| Crystal | Case | Method | Remark | Minimum bond distance r_min(Ta–Cl) [Å] | Maximum bond distance r_max(Ta–Cl) [Å] | Distance from Ta to the nearest surface O atom [Å] | max. Ta-O bond length (adsorbate-substrate) [Å] | Height above the topmost non-hydrogen atom of the adsorbate-free surface [Å] |
|---|---|---|---|---|---|---|---|---|
| surface-hydroxylated (0001) α-Al₂O₃ (areal density of bridging OH = 15.3 nm⁻²) | Ta atom (in Cl4Ta; bonded to 4 Cl, and to 3 O of the surface) of the adsorbed product of the step O-H* + TaCl5 → O-TaCl4* + HCl, coverage 0.73 per nm² | r²SCAN+rVV10 | the product may have lower forms | 2.40 | 2.42 | 1.89 | 2.30 | 1.6 |